Compound  Space group  Case  Functional  Remark  Result
atomic N adsorbed on bare tetragonal SrTiO3(001), SrO-ended  -  at an adsorbate coverage of 0.83 per square nanometre  HSE06-D3//r2SCAN+rVV10  not checked against measurements; the real surface's reconstruction is left out; a bond of the surface opens  adsorption energy, defined as E(adsorbate/surface) − E(surface) − E(free adsorbate) -2.32 eV; adsorption energy per half N₂ molecule consumed, free N₂ as reference 2.59 eV
α-cristobalite SiO₂(101) at a hydroxyl coverage of 4.9 nm⁻² (one OH per silanol Si)  -  reaction O-Zr(C5H5)(NMe2)(OH)* + H2O → O-Zr(C5H5)(OH)2* + HNMe2 (co-reactant's ligand exchange; following O-H* + ZrCp(NMe2)3 → O-Zr(C5H5)(NMe2)2* + HNMe2 and then O-Zr(C5H5)(NMe2)2* + H2O → O-Zr(C5H5)(NMe2)(OH)* + HNMe2; the grafted Zr is bonded to one O of the surface), simulation box cross-sectional area: 1.63 nm2  r2SCAN+rVV10  this method missed its lab check on barriers  activation energy from the adsorbed state 0.39 eV; ΔE‡ relative to separated reactants -0.39 eV; reverse activation energy relative to the adsorbed products 1.00 eV; overall barrier height including desorption, max(E_j − E_i) over all states i and later states j 0.86 eV
LaAlO₃ in the amorphous state  -  reaction La-O + HBr → La-Br + H-O of one molecule with one La-O bond, representative La–O bond of 2.36 Å, attacked La 8-coordinated by O, leaving O bonded to 4 La at 106°, 106° and 112° to the bond, product state  r2SCAN+rVV10  a learned potential made the glass; other bonds change too; the molecule falls apart with no barrier; the attacked bond doesn't fully break  Bader charge on the attacked La atom 2.16 e; partial charge (Bader) on the leaving O -1.38 e; atoms-in-molecules (AIM) net charge of the molecule's bromine -0.72 e; net Bader charge on the transferring H 0.60 e
InN(11-20) surface without adsorbates  -  reaction AlCH3(g) → AlCH3* (adsorption of a growth species), slab model with a 1.40 nm² lateral cell  rev-vdW-DF2//r2SCAN+rVV10  not checked against measurements  adsorption energy (negative values indicate binding) -3.15 eV
H₂O₂ on the clean bixbyite Y₂O₃(111) surface  -  adsorbed as the whole molecule, 0.52 per square nanometre  HSE06-D3//r2SCAN+rVV10  at best metastable, as a reacted form is lower in r2SCAN+rVV10  adsorption energy, defined as E(adsorbate/surface) − E(surface) − E(free adsorbate) -1.34 eV
amorphous gallium zinc oxide with an atomic Ga:Zn ratio of 1:1  -  O atom (bonded to 2 Ga; to 2 Ga and 1 Zn without the defect; 3.23 Å from the defect) at an O vacancy (charge +2; the missing O was bonded to 2 Ga and 1 Zn; nearest metals Zn at 2.0 Å, Ga at 2.2 Å, Ga at 2.9 Å, Zn at 3.3 Å and Ga at 3.5 Å)  LAK on r2SCAN geometries  such values missed their lab check; a learned potential made the glass; the sign means little, as η is near 1  C_Q(¹⁷O) 3.91 MHz
β-gallium oxide  C2/m  Be_Ga–C_O complex, charge 0, spin 1/2, on the Ga site with 4 O at a mean 1.84 Å and the O site with 3 Ga at a mean 1.87 Å, about C1 symmetry, nucleus: Be with 3 O at 1.61 to 1.67 Å, part of the defect, 2.35 Å from the atom with the most spin  HSE  this charge is never the stable one  A_iso(⁹Be) -2.91 MHz; dipolar hyperfine coupling constant T of ⁹Be (A∥ = a_iso + 2T) -1.69 MHz; C_Q(⁹Be) 1.68 MHz; quadrupolar asymmetry parameter η_Q 0.19; site spin magnetisation (Voronoi-cell integration) 0.071 electrons; integrated s spin density inside the atomic PAW sphere 0.002 electrons
amorphous indium gallium zinc oxide with an atomic ratio of In:Ga:Zn = 2:1:1  -  Zn atom (bonded to 4 O; 3.49 Å from the defect) at interstitial H (charge -1; as H on metal; nearest metals In at 1.8 Å, In at 2.7 Å, Zn at 2.8 Å, Zn at 2.9 Å and Zn at 3.5 Å)  HSE06 on r2SCAN geometries  such values missed their lab check; a learned potential made the glass; usually not the lowest form at this charge  nuclear quadrupole coupling constant C_Q of ⁶⁷Zn 21.9 MHz